Simulation summary

Nb-Co compound NbCo2 (Fd-3m), neutral niobium monovacancy, 24-atom cell, Co-rich by PET-OMat-S (machine-learned potential) → E_form 1.75 eV
scandium aluminum oxide ScAlO3 (R32) by DFT (PBE) (remark: doubtful: it includes the strain energy of another functional's geometry) → E_form -3.19 eV atom⁻¹
(100)-oriented SnSiO4 surface (P-42_1m), 6.7 Å film by DFT-LDA → conduction band minimum below the vacuum level 6.05 eV
tin silicide Sn3Si5 (P-43m) by r2SCAN meta-GGA → lattice parameter a 5.864 Å
Al3GaTe2SeS, nanosheet by HSE06+D3(BJ) (remark: doubtful: it includes the strain energy of another functional's geometry) → E_mix (reference: Ga4Te2SeS and Al4Te2SeS sheets of the same type) -12.11 meV atom⁻¹
YTaO4 (P21/c) by DFT (PBE) → hole effective mass m_h* harmonically averaged over directions 3.522 m₀
(11-20)-oriented PbSiGe2 surface (R3m), 6.3 Å film by DFT-LDA → DOS within ~0.2 eV of E_F 0.286 states/eV per atom
Ti2WVO8 (Cm) by PET-OMat-S (machine-learned potential) (remark: doubtful: the cell and its end members may not have kept one structure) → mixing enthalpy with respect to Cm Ti3VO8 and Cm W3VO8 -39.78 meV atom⁻¹
(11-20)-oriented SiSn surface (P3m1), 6.4 Å film, hydrogen-capped by r2SCAN meta-GGA → conduction band minimum below the vacuum level 3.19 eV
Pb2Sn2I3Br5, nanosheet by DFT (PBEsol) (remark: doubtful: the cells may differ in a second way, such as a distortion that only some of them made, so their differences needn't come from the stated change) → valence band maximum below the vacuum level 6.21 eV
tin silicide SnSi3 (C2/m), (100) facet, 6.6 Å film, hydrogen-capped by HSE06@PBE → calculated minimum direct band gap 1.816 eV
(11-20)-oriented HfWCN surface (P3m1), 4.5 Å film by DFT-LDA → work function φ 3.81 eV
Hf-Zr-Al compound HfZrAl6 (I4mm) by SCAN (remark: doubtful: it includes the strain energy of another functional's geometry) → E_form -0.47 eV atom⁻¹
(10-10)-oriented 2H-Au surface, 5.0 Å film by PET-OMat-S (machine-learned potential) → surface energy γ 0.58 J/m2; vs experiment: Au (Fm-3m): mean surface energy 1.39 J/m² (at the melting point)
(001)-oriented MoCrSiGe surface (P2_1), 4.8 Å film by DFT (PBEsol) (remark: doubtful: it includes the strain energy of another functional's geometry) → surface energy γ 1.90 J/m2
Ca2CuAl7 (P4mm), neutral Ca vacancy (next to 16 Al), 40-atom cell by DFT (PBEsol) → DOS within ~0.4 eV of E_F 0.311 states/eV per atom
sodium lithium aluminum oxide NaLi3Al4O8 (C2) by DFT (PBEsol) → average distance from Li to its 4 nearest neighbors 2.042 Å, average distance from Na to its 4 nearest neighbors 2.210 Å
Cd3Mg3S4Se2 (P3m1) by HSE06 hybrid DFT → calculated band gap E_g 2.70 eV
(001)-oriented CdSbS2Cl surface (Pnma), 6.4 Å film by DFT-LDA → valence band maximum below the vacuum level 5.54 eV
Fe3Co3NiPd2 (P31m), (10-10) surface, 11.5 Å film by DFT (PBEsol) (remark: doubtful) → DOS within ~0.2 eV of E_F 1.151 states/eV per atom, highest spin moment of any atom 2.877 Bohr magnetons
Sn4Hf3GeN8 (Pm) by optB88-vdW → cell volume per atom 16.7 Å³/atom
(111)-oriented Cu3Au-type MnNi3 surface, 4.1 Å film by DFT (PBE) → work function φ 4.72 eV
PdInSn (P3m1), neutral Sn-on-In antisite, 27-atom cell by DFT (PBE) → mean outward displacement of first-shell atoms from the defect site -0.016 Å, largest displacement of a host atom 0.067 Å
WMoS2Te2 (P3m1) by HSEsol → calculated energy gap between occupied and unoccupied states 0.000 eV